According to HSE06-D3(BJ)//r2SCAN+rVV10, the etch step *Zr + *OH + HF(g) + H2O(g) → *Zr-F + H2O(g) + H2O(g) (HF turning OH into H2O, with H2O as the proton's relay) on hydroxylated monoclinic ZrO2(-111), with 2.3 terminal OH, 2.3 bridging OH and 2.3 H2O per nm² (1.33 nm² cell) (remark: not checked against measurements; a better way to the gas may need less) has a desorption energy E_des of both gas-phase products of 1.80 eV. At the HSE06-D3(BJ)//r2SCAN+rVV10 level, the etch step (*O)SiF3 + HF(g) + H2O(g) → *OH + H2O(g) + SiF4(g) (HF breaking the last Si-O back bond, with H2O as the proton's relay; once the site has reacted with 2 HF) on α-cristobalite SiO2(101) surface with 4.9 NH2 groups per nm² (1.63 nm² cell) (remark: not checked against measurements; a better way to the gas may need less; the surface is metastable, as it has a lower form) shows a desorption energy E_des of both gas-phase products of 0.85 eV.